First-principles data

- trigonal MgHgZn2S4 (space group No. 156): PET-OMat-S (machine-learned potential) compression modulus 59 GPa
- hexagonal InGaTe2 (space group No. 187): r2SCAN+D3(BJ) compression modulus 22 GPa
- HfNbS4 (space group P2/m): rev-vdW-DF2 compression modulus 47 GPa
- triclinic B4N2AsP (space group No. 1): GFN1-xTB (tight binding) compression modulus 184 GPa
- Hg2TeSe (space group P-4m2): Stillinger-Weber (force field) compression modulus 46 GPa
- monoclinic NiAgAl2 (space group No. 12): EAM (force field) (remark: doubtful: it relaxed to a cell whose proportions differ from the given one's by over 8%) compression modulus 120 GPa
- monoclinic Hf3CN2 (space group No. 12): PET-OMAD-S (machine-learned potential) compression modulus 252 GPa
- monoclinic Ge3Si3N8 (space group No. 9): MACE-MPA-0+D3(BJ) (machine-learned potential) compression modulus 193 GPa
- tetragonal Ca2Pb3Sn2Sb (space group No. 115): PET-OMat-S (machine-learned potential) compression modulus 38 GPa
- hexagonal Mg2Hf3O8 (space group No. 186): SevenNet-0 (machine-learned potential) compression modulus 118 GPa
- monoclinic GeSi3C (space group No. 8): SevenNet-l3i5 (machine-learned potential) (remark: doubtful: it relaxed to a cell whose proportions differ from the given one's by over 8%) compression modulus 99 GPa
- tetragonal Zn4ZrP2As2 (space group No. 123): LDA compression modulus 91 GPa